DFT results

Formula, Symmetry, System, Theory, Remark, Result
Ba2YHfO6, Fm-3m, "neutral Ba vacancy, 40-atom cell, from the pure elements", vdW-DF2, doubtful: it includes the strain energy of another functional's geometry, formation energy 8.35 eV
Cd2Ge, Fm-3m, -, r²SCAN, -, lattice constant a 6.527 Å; density 7.105 g/cm³; mean distance to the nearest neighbour 2.826 Å; mean distance from Cd to its 4 nearest neighbours 2.826 Å
Al2CuAg2(10-11) surface, R-3m, 9.9 Å film, HISS, doubtful: it includes the strain energy of another functional's geometry, surface energy 1.02 J/m2
Al3NP2, P-4m2, -, HISS, -, calculated widest gap near the Fermi level 1.511 eV; calculated gap between filled and empty levels 1.511 eV
MoNb2ZrN4, P3m1, "neutral V_Zr center, 32-atom cell, from the pure elements", MS1, doubtful: it includes the strain energy of another functional's geometry, formation energy 0.64 eV
WMoSeTe3, -, "Bi substituting for Te (site 1 of 3) in a sheet, 1 in 18", TM, doubtful: it includes the strain energy of another functional's geometry, substitution energy 1.57 eV
ZnBeTe2(11-20) surface, P3m1, 10.3 Å film, r²SCAN, -, calculated band gap 2.33 eV
AlGa2Co3, P4/mmm, "neutral N_i center, 24-atom cell", HSEsol, -, density of states within about 0.4 eV of the Fermi level 0.261 states/eV per atom; spin polarisation near the Fermi level 3.42 %; net spin moment of the cell 9.095 μB; largest spin moment on one atom 1.238 μB
Ca4N2BrI(11-20) surface, R-3m, 7.4 Å film, rev-vdW-DF2, -, ionization energy 3.60 eV
In2CuCo, P6/mmm, -, r2SCAN+rVV10, -, density of states within about 0.4 eV of the Fermi level 0.358 states/eV per atom; spin polarisation near the Fermi level -26.38 %; largest spin moment on one atom 1.634 μB
Zn2Au3Ti(110) surface, P4/mmm, 4.3 Å film, HSE, -, density of states within about 0.2 eV of the Fermi level 0.373 states/eV per atom; spin polarisation near the Fermi level 2.91 %; largest spin moment on one atom 1.289 μB
In3CdIr2Sr4, Cm, -, r²SCAN, -, volume 28.8 Å³/atom